Calculations on Ba2CdTeO6 [R-3] (+3.6% biaxial strain parallel to (0001)) with PBEsol yield a total (electronic + ionic) dielectric constant of 20.6. With PBEsol, we obtain for BeMg3SeTeS2 [Cm] ([010] axis strained by +1.6%, remaining dimensions unchanged) a total (electronic + ionic) dielectric constant of 7.9. With r2SCAN+D3(BJ)-ATM, we obtain for Mg4Zn2GeO8 [I4/mmm] a total (electronic + ionic) dielectric constant of 10.6. With r2SCAN, we obtain for Zn4S2SeTe [Cm] a total (electronic + ionic) dielectric constant of 9.5. With r2SCAN, we obtain for Mg2Zn3S4Se [Imm2] a total (electronic + ionic) dielectric constant of 7.8. With r2SCAN, we obtain for CdIn2SiO6 [R3] a total (electronic + ionic) dielectric constant of 13.6. With PBEsol, we obtain for GaAsS4 [I-4] (1.5 GPa) a total (electronic + ionic) dielectric constant of 11.0. With r2SCAN, we obtain for MgZnGe2P4 [I-4] (in the MgCdGe2P4 lattice) a total (electronic + ionic) dielectric constant of 12.3.